rhombohedral tantalum molybdenum vanadium selenide Ta₃MoVSe₁₀ [R3m], neutral Mo on the Se site (site 9 of 10), supercell size: 45 atoms; r2SCAN+rVV10; DOS near EF (about ±0.4 eV): 0.331 states/eV per atom; maximum local spin moment: 1.205 μB
orthorhombic Hf-Zr-Sn compound HfZrSn [Pnma]; GAM; DOS near EF (about ±0.4 eV): 0.785 states/eV per atom
cubic Ti-Mo-Mn compound TiMoMn₄ [F4̄3m], Nb-on-Ti substitution, sublattice concentration 1/4; r²SCAN; DOS near EF (about ±0.4 eV): 1.335 states/eV per atom
γ2-Al₈Mn₅ [R3m], Sb-on-Al substitution (next to 7 Al and 5 Mn), sublattice concentration 1/16; HSE12; DOS near EF (about ±0.4 eV): 0.329 states/eV per atom; spin polarization near the Fermi level: -17.32 %; total magnetization of the cell: 34.01 μB; maximum local spin moment: 3.826 μB
monoclinic ordered Mo₀.₅W₀.₅B₂ [Cm]; PBEsol; DOS near EF (about ±0.4 eV): 0.287 states/eV per atom
tetragonal Ni-Ag-In compound NiAgIn₄ [P4/mmm]; AM05; DOS near EF (about ±0.4 eV): 0.414 states/eV per atom
monoclinic La-Zn-Ga compound LaZn₅Ga₇ [C2]; vdW-DF2 (remark: doubtful); DOS near EF (about ±0.4 eV): 0.365 states/eV per atom
monoclinic Nb-Li-Ga compound Nb₁₀LiGa₇ [Cm], distant pair; r2SCAN+SOC; DOS near EF (about ±0.4 eV): 0.498 states/eV per atom
orthorhombic zirconium tungsten molybdenum selenide ZrW₂MoSe₈ [Pmm2]; LDA; DOS near EF (about ±0.4 eV): 0.325 states/eV per atom
trigonal Y-Ni-Au-In compound Y₃Ni₂AuIn₃ [P31m], La-on-Y substitution, sublattice concentration 1/9; PBEsol; DOS near EF (about ±0.4 eV): 0.619 states/eV per atom
rhombohedral Hf-W-Al compound Hf₂WAl₃ [R3̄m]; r²SCAN; DOS near EF (about ±0.4 eV): 0.560 states/eV per atom; G_VRH: 105.8 GPa; VRH-averaged elastic modulus E: 258.3 GPa; elastic stiffness coefficient c11: 281.3 GPa; elastic stiffness coefficient c12: 82.47 GPa; elastic stiffness coefficient c13: 90.85 GPa
tetragonal Mn-Pd-Ga compound MnPd₂Ga [I4/mmm], neutral missing Pd atom, supercell size: 32 atoms; r²SCAN; DOS near EF (about ±0.4 eV): 0.399 states/eV per atom; spin polarization near the Fermi level: -18.27 %; total magnetization of the cell: 34.34 μB; maximum local spin moment: 4.167 μB
LaW2Si2C [P4/mmm]; PBEsol; DOS near EF (about ±0.4 eV): 0.449 states/eV per atom
tetragonal zirconium sulfide Zr₅S₄ [I4/m]; r²SCAN; DOS near EF (about ±0.4 eV): 0.629 states/eV per atom
BaAgGa3 [I4mm], neutral Ga-on-Ag antisite, 25-atom cell; PBEsol; DOS near EF (about ±0.4 eV): 0.418 states/eV per atom
orthorhombic tantalum vanadium silicide TaV₂Si₆ [C222]; HSEsol; DOS near EF (about ±0.4 eV): 0.290 states/eV per atom
tetragonal Sr-Mg-La compound SrMg₄La₅ [P4/mmm]; MVS; DOS near EF (about ±0.4 eV): 1.028 states/eV per atom
hexagonal Ca-Sn compound Ca₃Sn [P6₃/mmc]; SG4; DOS near EF (about ±0.4 eV): 0.446 states/eV per atom
trigonal ordered HfSb₀.₅As₀.₂₅P₀.₂₅ [P3̄m1]; SCAN (remark: doubtful); DOS near EF (about ±0.4 eV): 0.246 states/eV per atom
tetragonal Mg-Au-In compound Mg₂AuIn [P4/mmm], Pb-on-In substitution, sublattice concentration 1/8; HSE06; DOS near EF (about ±0.4 eV): 0.314 states/eV per atom
Y3IrPd2Al3 [P31m], neutral Al-on-Y antisite, 27-atom cell; PBEsol; DOS near EF (about ±0.4 eV): 0.658 states/eV per atom
tetragonal gold silver antimonide Au₅AgSb [P4/mmm], As-on-Sb substitution, sublattice concentration 1/4; PBEsol; DOS near EF (about ±0.4 eV): 0.367 states/eV per atom
BaSr3Pd [Pm-3m], neutral O interstitial, 35-atom cell; HSE06; DOS near EF (about ±0.4 eV): 0.666 states/eV per atom
L12 Ir₃Ta, Rh-on-Ir substitution, sublattice concentration 1/24; HSE06; DOS near EF (about ±0.4 eV): 0.225 states/eV per atom
Nb3Fe7CoAl [P3m1], neutral Fe vacancy (next to 1 Co and 5 Fe), 36-atom cell; r²SCAN (remark: not the ground state); DOS near EF (about ±0.4 eV): 0.804 states/eV per atom; spin polarization near the Fermi level: 12.92 %; total magnetization of the cell: 45.87 μB; maximum local spin moment: 2.613 μB
tetragonal strontium scandium arsenide SrScAs [P4/nmm], neutral missing Sc atom, supercell size: 48 atoms; TM; DOS near EF (about ±0.4 eV): 0.893 states/eV per atom
trigonal Ru-Rh-Co compound RuRh₂Co₂ [P3m1], Fe-on-Co substitution (next to 12 Co), 6.25% Fe doping; PBEsol; DOS near EF (about ±0.4 eV): 1.269 states/eV per atom; spin polarization near the Fermi level: -6.31 %; total magnetization of the cell: 26.22 μB; maximum local spin moment: 2.563 μB
orthorhombic Cr-Pd-In compound CrPd₆In [Pmmm], Al-on-In substitution, sublattice concentration 1/4; PBEsol; DOS near EF (about ±0.4 eV): 0.935 states/eV per atom; total magnetization of the cell: 0.000 μB; maximum local spin moment: 2.817 μB
hcp Ag [P63/mmc], Zr substituting for Ag, 1 in 36; r2SCAN+SOC; DOS near EF (about ±0.4 eV): 0.329 states/eV per atom
VB3 [C2/m], Ga substituting for B (4-fold site), 1 in 18; r²SCAN; DOS near EF (about ±0.4 eV): 0.194 states/eV per atom
tetragonal CGeSn₂ [P4̄m2]; LAK; DOS near EF (about ±0.4 eV): 0.116 states/eV per atom; SnC–SnGe mixing energy (F4̄3m endmembers as reference): 286.6 meV per atom
TiBi4 [C2/c]; HISS; DOS near EF (about ±0.4 eV): 0.465 states/eV per atom